formula	symmetry	system	functional	remark	result	experiment
tetragonal ordered Ag3In0.25Al0.75	P4/mmm	-	DFT-r2SCAN	doubtful	DOS near EF (about ±0.4 eV) 0.305 states/eV per atom	-
trigonal VW3CN3	P3m1	neutral missing C atom, supercell of 32 atoms	DFT-PBEsol	-	DOS near EF (about ±0.4 eV) 0.450 states/eV per atom	-
monoclinic HfNbNiGe2	C2/m	Cu replacing Ni, 1 out of 6	optB88-vdW	-	DOS near EF (about ±0.4 eV) 0.487 states/eV per atom	-
triclinic Au7Ag3	P-1	-	DFT-r2SCAN	-	DOS near EF (about ±0.4 eV) 0.247 states/eV per atom	-
Zr5Ti4Ir4	I4/m	-	HSE12	-	DOS near EF (about ±0.4 eV) 0.511 states/eV per atom	-
orthorhombic Ti3Fe	Cmcm	neutral interstitial Fe, supercell of 24 atoms	DFT-PBEsol	-	DOS near EF (about ±0.4 eV) 1.130 states/eV per atom	-
orthorhombic copper germanium sulphide	Imm2	Sn replacing Ge, 1 out of 5	vdW-DF2	-	DOS near EF (about ±0.4 eV) 0.139 states/eV per atom	-
hexagonal Ta2NbMoSe8	P-6m2	neutral missing Se atom (site 1 of 4), supercell of 36 atoms	rVV10	-	DOS near EF (about ±0.4 eV) 0.656 states/eV per atom	-
Nb3Si5C8	P3m1	Sb substituting for Si (site 5 of 5), 20% Sb	BEEF-vdW	-	DOS near EF (about ±0.4 eV) 0.295 states/eV per atom	-
Yb9Si13Ge2	R3	far pair	HSEsol	doubtful	DOS near EF (about ±0.4 eV) 0.380 states/eV per atom	-
trigonal Zr6IrTe2	P31m	W replacing Zr (14-fold site), 1 out of 18	r2SCAN+SOC	-	DOS near EF (about ±0.4 eV) 0.614 states/eV per atom	-
trigonal Ti6CoSe2	P31m	neutral Co on the Se site, supercell of 27 atoms	r2SCAN+rVV10	-	DOS near EF (about ±0.4 eV) 0.894 states/eV per atom	-
HfZr2SSe3Te2	Cm	-	optB88-vdW	-	DOS near EF (about ±0.4 eV) 0.171 states/eV per atom	-
Zr3AgZn2	P4/mmm	neutral Ag-on-Zr antisite (13-fold site), 24-atom cell	BEEF-vdW	-	DOS near EF (about ±0.4 eV) 0.784 states/eV per atom	-
LaPt4Zn6	P-6m2	-	DFT (LDA)	-	DOS near EF (about ±0.4 eV) 0.362 states/eV per atom	-
orthorhombic ordered Hf0.25Zr0.75Co	Pmmm	neutral missing Zr atom (site 2 of 2), supercell of 32 atoms	DFT-r2SCAN	-	DOS near EF (about ±0.4 eV) 0.894 states/eV per atom	-
tetragonal K2AuBr4	P4/mmm	neutral missing K atom, supercell of 28 atoms	DFT-PBEsol	-	DOS near EF (about ±0.4 eV) 0.294 states/eV per atom	-
tetragonal Rh2PtAl	I-4m2	Ge replacing Al, 1 out of 8	DFT-r2SCAN	-	DOS near EF (about ±0.4 eV) 0.977 states/eV per atom	-
orthorhombic CaAuBi	Cmc2_1	Mg replacing Au, 1 out of 8	DFT-r2SCAN	-	DOS near EF (about ±0.4 eV) 0.267 states/eV per atom	-
tetragonal MnGaGe	P4/nmm	-	DFT-HSE06	-	DOS near EF (about ±0.4 eV) 0.287 states/eV per atom; degree of spin polarisation around EF -18.02 %; max. atomic spin moment ms 3.826 Bohr magnetons	ordered moment 1.66 μB (Cu2Sb type, for Mn, M(I) site)
UCu2As2	P-3m1	neutral As-on-Cu antisite, 30-atom cell	DFT-PBEsol	-	DOS near EF (about ±0.4 eV) 1.091 states/eV per atom; degree of spin polarisation around EF 81.27 %; cell spin magnetic moment 12 Bohr magnetons; max. atomic spin moment ms 1.792 Bohr magnetons	-
cubic ScRhCuAl	F-43m	Mn replacing Rh, 1 out of 8	DFT-r2SCAN	-	DOS near EF (about ±0.4 eV) 0.531 states/eV per atom; degree of spin polarisation around EF -5.48 %; cell spin magnetic moment 4.24 Bohr magnetons; max. atomic spin moment ms 3.913 Bohr magnetons	-
orthorhombic Sr2Au4ZnSi3	C222	Ge replacing Si (5-fold site), 1 out of 9	r2SCAN+SOC	-	DOS near EF (about ±0.4 eV) 0.368 states/eV per atom	-
monoclinic WMo3P6As2	Cm	Sn replacing P (site 2 of 6), 1 out of 18	r2SCAN+SOC	-	DOS near EF (about ±0.4 eV) 0.222 states/eV per atom	-
Ti4ZnGa11	P4mm	Nb substituting for Ti (site 3 of 4), 25% Nb	HISS	-	DOS near EF (about ±0.4 eV) 0.207 states/eV per atom	-
tetragonal CoAlGe	P4/nmm	-	LAK	-	DOS near EF (about ±0.4 eV) 0.615 states/eV per atom	-
trigonal ScCu8Sn3	P3m1	neutral missing Cu atom (site 4 of 4), supercell of 36 atoms	DFT-r2SCAN	-	DOS near EF (about ±0.4 eV) 0.351 states/eV per atom	-
Ti4MoRu3	P4/mmm	neutral Mo vacancy, 32-atom cell	DFT-HSE06	-	DOS near EF (about ±0.4 eV) 0.385 states/eV per atom	-
tetragonal NbSiSe	P4/nmm	-	rVV10	-	DOS near EF (about ±0.4 eV) 0.450 states/eV per atom	-
Ba3Ti4O9	R-3m	neutral Ba vacancy (9-fold site), 32-atom cell	DFT-r2SCAN	-	DOS near EF (about ±0.4 eV) 0.275 states/eV per atom; degree of spin polarisation around EF 76.65 %; cell spin magnetic moment 5.992 Bohr magnetons; max. atomic spin moment ms 0.685 Bohr magnetons	-
tetragonal RbO8	P4/mmm	neutral Li in an interstitial position, supercell of 36 atoms	r2SCAN+D3(BJ)	-	DOS near EF (about ±0.4 eV) 0.472 states/eV per atom	-
La4CoBi2	Cmmm	-	DFT-PBEsol	-	DOS near EF (about ±0.4 eV) 0.713 states/eV per atom; VRH shear modulus G 22.73 GPa; VRH-averaged elastic modulus E 59.31 GPa; polycrystalline Poisson's ratio ν (Hill average) 0.304; vL (polycrystal) 3.114 km/s; transverse acoustic velocity vT in polycrystalline form 1.651 km/s	-